Cu2O(100) surface bearing 5.6 bridging OH groups per nm², representing the native oxide of copper, reaction O-H* + Ru(EtCp)(dmpd) → O-Ru(EtCp)* + Hdmpd (Ru(EtCp)(dmpd) = (2,4-dimethylpentadienyl)(ethylcyclopentadienyl)ruthenium), 1.43 nm² slab cell, gas phase at 10 Pa by transition-state theory on rev-vdW-DF2//r²SCAN+rVV10 (remark: this method missed its lab check on sticking probabilities; the saddle may be that of another motion) => lg(k_rev/s⁻¹), T = 250 °C 8.1, log10 of the reactive uptake coefficient at 250 °C -9.7
amorphous SiO2 film surface with an areal OH density of 4.1/nm², reaction O-H* + Ru(EtCp)(dmpd) → O-Ru(EtCp)* + Hdmpd (Ru(EtCp)(dmpd) = (2,4-dimethylpentadienyl)(ethylcyclopentadienyl)ruthenium) at a full inhibitor layer of acetic acid (bound by AcOH + OH* → C2H3O2* + H2O; 3.4 per nm²), 1.45 nm² slab cell, gas phase at 10 Pa by transition-state theory on optB88-vdW//r²SCAN+rVV10 (remark: not checked against measurements; from a constrained structure, not a true saddle; one patch of a glass that a learned potential made; the slab has a lower form; with estimated vibrations) => lg(k_rev/s⁻¹), T = 250 °C 11.2, log10 of the reactive uptake coefficient at 250 °C -12.1
pristine Ru(0001), reaction Hf(MeCp)2Me(OMe) → C14H19HfO* + H* (by C-H scission; Hf(MeCp)2Me(OMe) = methoxo(methyl)bis(methylcyclopentadienyl)hafnium) at a full inhibitor layer of butylphosphonic acid (bound by BuPO3H2 → PC4H10O3* + ½ H2; 5.7 per nm²), less one molecule per cell,, 1.57 nm² slab cell, gas phase at 10 Pa by transition-state theory on rev-vdW-DF2//r²SCAN+rVV10 (remark: not checked against measurements; a higher saddle may lie on the way; a product has no bond to the surface, and might desorb; an unconfirmed saddle; the reference layer relaxed to a lower form; with estimated vibrations) => lg(k_rev/s⁻¹), T = 250 °C -5.9
wz-CoO(0001) with 5.7 bridging OH nm⁻², as a model of the native oxide on cobalt, reaction MoO2Cl2 → MoO2Cl* + Cl*, 1.40 nm² slab cell, gas phase at 10 Pa by transition-state theory on optB88-vdW//r²SCAN+rVV10 (remark: r2SCAN+rVV10 missed its lab check on sticking probabilities; other bonds change too; this method nearly closes the oxide's gap) => lg(k_rev/s⁻¹), T = 250 °C 6.1
amorphous HfO2 film surface with an areal OH density of 6.7/nm², reaction O-H* + Ru(EtCp)2 → O-Ru(EtCp)* + EtCpH (Ru(EtCp)2 = bis(ethylcyclopentadienyl)ruthenium) at a full inhibitor layer of acetylacetone (enol) (bound by Hacac + OH* → C5H7O2* + H2O; 3.3 per nm²), 1.19 nm² slab cell, gas phase at 10 Pa by transition-state theory on r²SCAN+rVV10 (remark: not checked against measurements; a higher saddle may lie on the way; a surface atom is drawn up, over an unknown barrier; an unconfirmed saddle; one patch of a glass that a learned potential made; with estimated vibrations) => lg(k_rev/s⁻¹), T = 250 °C 9.1, log10 of the reactive uptake coefficient at 250 °C -41.8
pristine Cu(111), reaction [C5H9O2]* + HfCl4 → Cl* + [C5H9O2]HfCl3* at a full inhibitor layer of pivalic acid (bound by tBuCOOH → C5H9O2* + ½ H2; 3.4 per nm²), 1.48 nm² slab cell, gas phase at 10 Pa by transition-state theory on optB88-vdW//r²SCAN+rVV10 (remark: not checked against measurements; a chelated product may be lower; a product has no bond to the surface, and might desorb; from a constrained structure, not a true saddle; the top may be a constrained point on the way into the layer; with estimated vibrations) => lg(k_rev/s⁻¹), T = 250 °C 2.0
pristine Mo(110), reaction MoCl5 → MoCl4* + Cl* at a full inhibitor layer of butylphosphonic acid (bound by BuPO3H2 → PC4H10O3* + ½ H2; 5.9 per nm²), less one molecule per cell,, 1.54 nm² slab cell, gas phase at 10 Pa by transition-state theory on rev-vdW-DF2//r²SCAN+rVV10 (remark: not checked against measurements; a product has no bond to the surface, and might desorb; an unconfirmed saddle; each molecule is taken to wait as the bound ion; the inhibitors move aside, over an unknown barrier; the reference layer relaxed to a lower form; with estimated vibrations) => lg(k_rev/s⁻¹), T = 400 °C 5.0
pristine W(110), reaction Mo(NtBu)2(NMe2)2 → Mo(NtBu)2(NMe2)* + NMe2* (Mo(NtBu)2(NMe2)2 = bis(tert-butylimido)bis(dimethylamido)molybdenum) at a full inhibitor layer of 3-hexyne (bound by hexyne → C6H9* + ½ H2; 3.4 per nm²), 1.48 nm² slab cell, gas phase at 10 Pa by transition-state theory on r²SCAN+rVV10 (remark: not checked against measurements; a higher saddle may lie on the way; a product has no bond to the surface, and might desorb; with estimated vibrations) => lg(k_rev/s⁻¹), T = 250 °C 4.0
O-terminated TiN(111) with 1 ML O on the sites of the next N layer and H on 1/3 of the O atoms, reaction O-H* + Mo(cht)(CO)3 → O-Mo(CO)3(cht·H)* (Mo(cht)(CO)3 = tricarbonyl(cycloheptatriene)molybdenum), 0.93 nm² slab cell, gas phase at 10 Pa by transition-state theory on optB88-vdW//r²SCAN+rVV10 (remark: r2SCAN+rVV10 missed its lab check on sticking probabilities; a higher saddle may lie on the way; a lower path may exist; a structure isn't fully relaxed; crowded by its periodic images; with estimated vibrations) => lg(k_rev/s⁻¹), T = 250 °C 3.1
bare CoSi2(111), ending in a Si-Co-Si trilayer, reaction HfCl4 → HfCl3* + Cl*, 1.10 nm² cell, gas at 10 Pa by transition-state theory on optB88-vdW//r²SCAN+rVV10 (remark: r2SCAN+rVV10 missed its lab check on sticking probabilities; a higher saddle may lie on the way; an unconfirmed saddle; with estimated vibrations) => lg(k_rev/s⁻¹), T = 250 °C 11.2, log10 of the forward rate per site in s⁻¹ at 250 °C, ignoring the reverse reaction 4.1
amorphous Al2O3 with 7.2 OH per nm², reaction O-H* + PH3 → O-PH2* + H2, 1.11 nm² cell, gas at 10 Pa by transition-state theory on rev-vdW-DF2//r²SCAN+rVV10 (remark: this method missed its lab check on sticking probabilities; one patch of a glass that a learned potential made; other bonds change too; the slab has a lower form) => lg(k_rev/s⁻¹), T = 250 °C -9.2, log10 of the reactive uptake coefficient at 250 °C -22.0
amorphous Ta2O5 film surface with an areal OH density of 4.7/nm², reaction O-H* + Mo(NMe2)4 → O-Mo(NMe2)3* + HNMe2 (with further changes of bonds; Mo(NMe2)4 = tetrakis(dimethylamido)molybdenum), 1.27 nm² slab cell, gas phase at 10 Pa by transition-state theory on optB88-vdW//r²SCAN+rVV10 (remark: r2SCAN+rVV10 missed its lab check on sticking probabilities; a spin crossing wasn't calculated; its electronic state is in doubt; one patch of a glass that a learned potential made; other bonds change too; the path was followed in a higher electronic state; the slab has a lower form; with estimated vibrations) => lg(k_rev/s⁻¹), T = 250 °C -11.6
a-Si3N4 surface bearing 4.3 NH2 groups and 4.3 NH groups per nm², reaction N-H* + SiMe2Cl2 → N-SiMe2Cl* + HCl (SiMe2Cl2 = dichlorodimethylsilane), 1.16 nm² slab cell, gas phase at 10 Pa by transition-state theory on rev-vdW-DF2//r²SCAN+rVV10 (remark: this method missed its lab check on sticking probabilities; its edge-sharing tetrahedra may be unusually reactive; one patch of a glass that a learned potential made; other bonds change too; the adsorbed by-product has given its proton to another atom; the slab has a lower form) => lg(k_rev/s⁻¹), T = 250 °C 0.4
bare C54-TiSi2(001), reaction MoCp2H2 → MoH(C5H5)2* + H* (MoCp2H2 = bis(cyclopentadienyl)dihydridomolybdenum), 1.57 nm² cell, gas at 10 Pa by transition-state theory on r²SCAN+rVV10 (remark: this method missed its lab check on sticking probabilities; a higher saddle may lie on the way; a structure isn't fully relaxed; the slab has a lower form) => lg(k_rev/s⁻¹), T = 250 °C 9.6